First-principles data

At the one-shot HSE06 on r2SCAN+rVV10 orbitals and geometries level, an m-ZrO2 (101) slab in vacuum (P21/c, 3 cation layers) (bare) (remark: not checked against measurements; it may have no barrier to the lower form; only metastable; the k-mesh can miss a band edge) shows an energy from the valence band maximum to the vacuum level (average of both surfaces) of 7.69 eV, an electron affinity χ (two-surface average) of 2.58 eV and a calculated E_gap (counting any surface states) of 5.10 eV.

At the r2SCAN+rVV10 level, a cubic-derived (Fm-3m) HfO2 (110) film with 3 layers of metal ions and vacuum on both sides (bare, held to its symmetry) (remark: the same calculation in HSE06 missed its lab check; keeps its phase only while its symmetry is held; the k-mesh can miss a band edge) shows a bulk-referenced ionization potential (average of the two surfaces) of 5.60 eV.

At the HSE06 on r2SCAN+rVV10 geometries level, a free-standing (110) slab of polar orthorhombic (Pca21) Hf0.5Zr0.5O2 with 8 cation layers (polar axis c, Hf and Zr in alternate planes, at -1.5% biaxial strain, bare) (remark: this method missed its lab check; the k-mesh can miss a band edge) shows a bulk-referenced ionization potential (average of the two surfaces) of 6.83 eV.